r2SCAN+rVV10 run on amorphous HfO₂ surface with an OH density of 6.7 nm⁻², reaction [C5H7O2]* + HfI4 → I* + [C5H7O2]HfI3* at a full inhibitor layer of acetylacetone (enol) (bound by Hacac + OH* → C5H7O2* + H2O; 3.3 per nm²), less one molecule per cell,, 1.19 nm² cell (remark: not checked against measurements; one patch of a glass that a learned potential made) finished: ΔEr for forming the adsorbed products from the non-interacting reactants = 0.02 eV